When intermetallic BaYNi10 in Pmmm is calculated with r2SCAN meta-GGA, the 5p orbital population per Ba atom (occupied states) is 5.9, the centre of gravity of the occupied Ba 5p states with respect to the Fermi energy is -12.78 eV, the 4d orbital population per Y atom (occupied states) is 2.3, the centre of gravity of the occupied Y 4d states with respect to the Fermi energy is -2.84 eV, the 3d orbital population per Ni atom (occupied states) is 8.9 and the centre of gravity of the occupied Ni 3d states with respect to the Fermi energy is -1.85 eV.
When RbCrP2Se7 in C2 is calculated with r²SCAN+rVV10, the net magnetization is 0.0 μB per atom.